First-principles data

DFT (r2SCAN) run on monoclinic ordered In0.5Al0.5P [Cm], neutral interstitial F, 36-atom simulation cell, with respect to the elemental phases finished: defect formation energy = -2.1 eV
r²SCAN+D3(BJ)-ATM run on Fr2ScTlBr6 [Fm-3m], neutral Tl interstitial, 30-atom cell, from the pure elements finished: defect formation energy = 2.1 eV
hybrid DFT (HSE06) run on tetragonal Pt2Ni2GeSi [P4mm], neutral Ge antisite on the Ni site, 24-atom simulation cell, with respect to the elemental phases (remark: doubtful: it includes the strain energy of another functional's geometry) finished: defect formation energy = 3.9 eV
MACE-MPA-0 (machine-learned potential) run on hexagonal MnHgSe2 [P63/mmc], neutral vacant Hg site, 32-atom simulation cell, with respect to the elemental phases finished: defect formation energy = 0.0 eV
AM05 run on Ga3Al4P4As3 [R3m], neutral Ga vacancy (site 3 of 3), 42-atom cell, from the pure elements (remark: doubtful: it includes the strain energy of another functional's geometry) finished: defect formation energy = 3.5 eV
PET-MAD-S 1.6 (machine-learned potential) run on monoclinic Y8P3S4 [C2/m], neutral vacant Y site (next to 3 P and 3 S), 30-atom simulation cell, with respect to the elemental phases finished: defect formation energy = 3.3 eV
r²SCAN+D3(BJ) run on monoclinic HfNb2TiO8 [Pm], neutral vacant Nb site (site 2 of 2), 24-atom simulation cell, with respect to the elemental phases finished: defect formation energy = 5.0 eV
hybrid DFT (HSE06) run on BiTeO4 [Cc], neutral Te vacancy (3-fold site), 24-atom cell, from the pure elements (remark: doubtful: it includes the strain energy of another functional's geometry) finished: defect formation energy = 6.4 eV
DFT-PBEsol run on tetragonal Rb2PdI6 [I4/m], neutral I antisite on the Pd site, 36-atom simulation cell, with respect to the elemental phases (remark: doubtful) finished: defect formation energy = 1.4 eV
DFT-PBEsol run on orthorhombic Sc5Si2Sb [Fmmm], neutral vacant Sc site (4-fold site), 32-atom simulation cell, with respect to the elemental phases finished: defect formation energy = 1.8 eV
DFT (r2SCAN) run on trigonal ScTiSnN [P-3m1], neutral vacant Sc site, 32-atom simulation cell, with respect to the elemental phases finished: defect formation energy = 3.3 eV
r²SCAN+rVV10 run on orthorhombic B4N3P [Amm2], neutral vacant B site (next to 2 N), 64-atom simulation cell, with respect to the elemental phases finished: defect formation energy = -0.5 eV
DFT-PBEsol run on tetragonal ordered W0.375Mo0.625 [P4mm], neutral interstitial H, 32-atom supercell, W-rich conditions finished: defect formation energy = 0.5 eV
hybrid DFT (HSE06) run on monoclinic ordered Sn0.4375Si0.0625Ge0.5 [Cm], neutral vacant Ge site (site 5 of 8), 48-atom simulation cell, with respect to the elemental phases (remark: doubtful: it includes the strain energy of another functional's geometry) finished: defect formation energy = 0.8 eV
PET-OMat-S (machine-learned potential) run on tetragonal BaSrGa2Al2 [P4mm], neutral interstitial H, 24-atom simulation cell, with respect to the elemental phases finished: defect formation energy = -0.3 eV
DFT (LDA) run on tetragonal Ca3HfPd4 [P4/mmm], neutral interstitial C, 32-atom simulation cell, with respect to the elemental phases (remark: doubtful: it includes the strain energy of another functional's geometry) finished: defect formation energy = 0.2 eV
DFT-PBEsol run on trigonal Ba3Sc2TaO9 [P-3m1], neutral Sc antisite on the Ba site (site 1 of 2), 30-atom simulation cell, with respect to the elemental phases finished: defect formation energy = -1.8 eV
hybrid DFT (HSE06) run on trigonal TaTi2C2Si [P-3m1], neutral interstitial N, 48-atom simulation cell, with respect to the elemental phases (remark: doubtful: it includes the strain energy of another functional's geometry) finished: defect formation energy = -1.0 eV
rMS-RPBEl run on Sr5MgZn2 [Fmmm], neutral Mg-on-Zn antisite, 32-atom cell, from the pure elements (remark: doubtful: it includes the strain energy of another functional's geometry) finished: defect formation energy = 0.5 eV
DFT (LDA) run on rhombohedral Na2LiTlCl6 [R3], neutral vacant Na site (site 2 of 2), 40-atom simulation cell, with respect to the elemental phases (remark: doubtful: it includes the strain energy of another functional's geometry) finished: defect formation energy = 5.2 eV
BEEF-vdW run on tetragonal Y2Ru3CoSi4 [P-4m2], neutral Co antisite on the Ru site (site 3 of 3), 30-atom simulation cell, with respect to the elemental phases (remark: doubtful: it includes the strain energy of another functional's geometry) finished: defect formation energy = 0.0 eV
optB88-vdW run on IrPt6Pd [P4/mmm], neutral Ir vacancy, 32-atom cell, from the pure elements (remark: doubtful: it includes the strain energy of another functional's geometry) finished: defect formation energy = 0.2 eV
DFT (LDA) run on orthorhombic Ga7P3As4 [Imm2], neutral P antisite on the As site (site 1 of 4), 28-atom simulation cell, with respect to the elemental phases (remark: doubtful: it includes the strain energy of another functional's geometry) finished: defect formation energy = -0.1 eV
AM05 run on orthorhombic PtSiSb [Pbca], neutral vacant Si site, 24-atom simulation cell, with respect to the elemental phases (remark: doubtful: it includes the strain energy of another functional's geometry) finished: defect formation energy = 2.4 eV